Task: estimate the GGA-PBE result for ordered Hf0.5Zr0.5O2 [P21/m] (-0.5% (010) biaxial strain).
Answer: longest center-to-vertex distance in the Hf coordination polyhedron 2.070 Å and ε_⊥ (normal to the (010) plane) 0.396 %

Q: What does GGA-PBEsol give for Ti3HfSe5O3 [Pmm2] (at 3 gigapascals)?
A: The longest center-to-vertex distance in the Hf coordination polyhedron is 2.009 Å and the dilatation ΔV/V is -3.283 %.

Task: estimate the GGA-PBE result for NbZrHf2N4 [P2/m] (+1.2% (001) biaxial strain).
Answer: longest center-to-vertex distance in the Hf coordination polyhedron 2.246 Å and ε_⊥ (normal to the (001) plane) -1.078 %

Q: What does GGA-PBEsol give for ordered Hf0.25Ti0.75Si [Pmmm]?
A: The longest center-to-vertex distance in the Hf coordination polyhedron is 2.886 Å.

Q: What does GGA-PBEsol give for TiNb2HfO8 [Cmm2] (-1.5% strain applied along the [001] axis)?
A: The longest center-to-vertex distance in the Hf coordination polyhedron is 2.081 Å and the strain averaged over the two transverse directions is 0.487 %.

Task: estimate the GGA-PBE result for TiZrHf2O8 [C2/m] (-0.75% (001) biaxial strain).
Answer: longest center-to-vertex distance in the Hf coordination polyhedron 2.101 Å and ε_⊥ (normal to the (001) plane) 0.909 %

Task: estimate the GGA-PBEsol result for PtHfSi [Pnma].
Answer: longest center-to-vertex distance in the Hf coordination polyhedron 3.440 Å

Q: What does r2SCAN meta-GGA give for ordered Hf0.8Ti0.2C [Immm] (-1.6% (100) biaxial strain)?
A: The longest center-to-vertex distance in the Hf coordination polyhedron is 2.308 Å and the ε_⊥ (normal to the (100) plane) is 0.757 %.

Task: estimate the r2SCAN meta-GGA result for VHf2CN2 [Imm2] (-1.5% (010) biaxial strain) (remark: not the ground state; doubtful).
Answer: longest center-to-vertex distance in the Hf coordination polyhedron 2.246 Å and ε_⊥ (normal to the (010) plane) 0.757 %

Task: estimate the r2SCAN meta-GGA result for Sn2HfSiO8 [Pmmm] (+2% (001) biaxial strain).
Answer: longest center-to-vertex distance in the Hf coordination polyhedron 2.043 Å and ε_⊥ (normal to the (001) plane) -0.648 %

Q: What does GGA-PBE give for NbZr2HfO8 [Pmm2]?
A: The longest center-to-vertex distance in the Hf coordination polyhedron is 2.069 Å.

Q: What does GGA-PBEsol give for Mo3Nb2Hf3N8 [Pm] (+3% strain applied along the [100] axis)?
A: The longest center-to-vertex distance in the Hf coordination polyhedron is 2.304 Å and the strain averaged over the two transverse directions is -0.767 %.

Task: estimate the r2SCAN meta-GGA result for Ti2ZrHfSi4 [Pmmm] (at 12 gigapascals).
Answer: longest center-to-vertex distance in the Hf coordination polyhedron 2.831 Å and dilatation ΔV/V -8.032 %

Task: estimate the r2SCAN meta-GGA result for HfSnTe2Se2 [C2] (+1.5% uniaxial strain along [100]).
Answer: longest center-to-vertex distance in the Hf coordination polyhedron 2.747 Å

Q: What does GGA-PBEsol give for TiHfPb2O6 [Pmm2] (+1.6% (001) biaxial strain)?
A: The longest center-to-vertex distance in the Hf coordination polyhedron is 2.142 Å and the ε_⊥ (normal to the (001) plane) is -1.631 %.

Q: What does r2SCAN meta-GGA give for Ti5HfN6 [P-1] (+2.4% (100) biaxial strain)?
A: The longest center-to-vertex distance in the Hf coordination polyhedron is 2.219 Å and the ε_⊥ (normal to the (100) plane) is -1.120 %.

Q: What does GGA-PBE give for Ba3HfTi2O9 [Amm2] (+1% uniaxial strain along [001])?
A: The longest center-to-vertex distance in the Hf coordination polyhedron is 2.188 Å and the strain averaged over the two transverse directions is -0.118 %.

Q: What does GGA-PBEsol give for ordered Hf0.75Zr0.25C [Cmmm] (-1.5% strain applied along the [100] axis)?
A: The longest center-to-vertex distance in the Hf coordination polyhedron is 2.316 Å and the strain averaged over the two transverse directions is 0.328 %.

Task: estimate the GGA-PBE result for TiZr2HfO8 [Cmm2] (+0.8% (001) biaxial strain).
Answer: longest center-to-vertex distance in the Hf coordination polyhedron 2.125 Å and ε_⊥ (normal to the (001) plane) -0.470 %

Task: estimate the GGA-PBE result for W2HfN3 [P2/m] (at 5 gigapascals).
Answer: longest center-to-vertex distance in the Hf coordination polyhedron 2.249 Å and dilatation ΔV/V -1.503 %

Task: estimate the GGA-PBEsol result for SnHfZrPb3O9 [Pm] (-0.5% strain applied along the [100] axis).
Answer: longest center-to-vertex distance in the Hf coordination polyhedron 2.171 Å and strain averaged over the two transverse directions 0.131 %

Q: What does GGA-PBEsol give for SnHfO4 [P21/m] (-1% (010) biaxial strain)?
A: The longest center-to-vertex distance in the Hf coordination polyhedron is 2.345 Å and the ε_⊥ (normal to the (010) plane) is 0.797 %.

Task: estimate the r2SCAN meta-GGA result for HfWO5 [Pmn21].
Answer: longest center-to-vertex distance in the Hf coordination polyhedron 2.106 Å

Q: What does GGA-PBEsol give for ordered Hf0.75Zr0.25N [C2/m] (-2% strain applied along the [001] axis)?
A: The longest center-to-vertex distance in the Hf coordination polyhedron is 2.251 Å and the strain averaged over the two transverse directions is 0.576 %.

Q: What does GGA-PBEsol give for TiZrHf2N4 [P2/m] (+1% (001) biaxial strain)?
A: The longest center-to-vertex distance in the Hf coordination polyhedron is 2.256 Å and the ε_⊥ (normal to the (001) plane) is -0.837 %.

Task: estimate the GGA-PBE result for NbTa2Hf3C6 [C2/m] (-1% (001) biaxial strain).
Answer: longest center-to-vertex distance in the Hf coordination polyhedron 2.299 Å and ε_⊥ (normal to the (001) plane) 0.630 %

Q: What does r2SCAN meta-GGA give for Ti2TaHf3N6 [C2/m] (-1.5% (001) biaxial strain)?
A: The longest center-to-vertex distance in the Hf coordination polyhedron is 2.217 Å and the ε_⊥ (normal to the (001) plane) is 1.035 %.

Q: What does GGA-PBE give for HfIr2NiSi4 [Pm] (+1.6% biaxial strain in the (010) plane)?
A: The longest center-to-vertex distance in the Hf coordination polyhedron is 3.209 Å and the ε_⊥ (normal to the (010) plane) is -1.566 %.

Task: estimate the GGA-PBEsol result for Hf2Ti3N5 [Immm] (-1.5% biaxial strain in the (010) plane).
Answer: longest center-to-vertex distance in the Hf coordination polyhedron 2.209 Å and ε_⊥ (normal to the (010) plane) 0.549 %

Task: estimate the GGA-PBEsol result for HfGeO4 [Pmn21] (-0.8% (001) biaxial strain).
Answer: longest center-to-vertex distance in the Hf coordination polyhedron 2.113 Å and ε_⊥ (normal to the (001) plane) 1.223 %

Q: What does r2SCAN meta-GGA give for ordered Hf0.25Zr0.75O2 [C2/m] (at 4 gigapascals)?
A: The longest center-to-vertex distance in the Hf coordination polyhedron is 2.179 Å and the dilatation ΔV/V is -1.468 %.

Q: What does GGA-PBE give for ordered Hf0.75Zr0.25O2 [Amm2] (-0.75% (001) biaxial strain)?
A: The longest center-to-vertex distance in the Hf coordination polyhedron is 2.058 Å and the ε_⊥ (normal to the (001) plane) is 0.328 %.